DFT results

r²SCAN gives an O atom (bonded to 2 In and 2 Zn; 3.00 Å from the defect) at interstitial H (charge -1; as H on metal; nearest metals Zn at 1.6 Å, Zn at 1.6 Å, In at 2.9 Å, In at 2.9 Å and In at 3.2 Å) in indium zinc oxide (amorphous, 1 In per 1 Zn) (remark: not checked against measurements; a learned potential made the glass; usually not the lowest form at this charge; includes a lasting rearrangement of the glass; without the cell's charged background, about 0.2 eV higher per unit of positive charge; with the core hole its sign may differ) an initial-state O 1s binding-energy shift (relative to its element's mean in the defect-free film) of -0.16 eV and an initial-state O 1s binding-energy shift (relative to the same atom without the defect) of -0.05 eV.

TASK gives Si on Ga's site with added H near the interface of Al2O3 on cation-terminated In0.5Ga0.5As(001) (3.7 Å into In0.5Ga0.5As from interface 1 (cation-terminated top (001) face of In0.5Ga0.5As, in contact with Al2O3)) (remark: one site in one model; the passivant doesn't stay bonded at the defect; includes a wider rearrangement of the stack; the same calculation in HSE06 missed its lab check) a transition level above valence band of In0.5Ga0.5As (+2/0) of 0.22 eV.

ωB97X-D3(BJ) gives the protolytic elimination of HF from RuF5 + CH3OH to form Ru(CH3O)F4 in the gas phase a Ru-F distance (reacting bond in the first reactant) of 1.83 Å, a Ru-F Mayer bond order (reacting bond in the first reactant) of 0.89, a Hirshfeld charge on the Ru in the first reactant of 1.02 e, a H-O distance (reacting bond in the second reactant) of 0.96 Å and a H-O Mayer bond order (reacting bond in the second reactant) of 0.98.

PBEsol gives the cobalt impurity atom on the (111) facet of Cu in Fm-3m, no. 225 (surface: vicinal (332) (unreconstructed), step: B (close-packed, triangular microfacet), terrace width: 11.7 Å, line density: 1 Co/7.6 Å of step, site: substitutional Co_Cu (top layer, step foot)) a height above the unrelaxed step edge of -2.12 Å, an offset from the unrelaxed step edge towards the lower terrace of 0.75 Å and a shortest Co-Cu distance of 2.44 Å.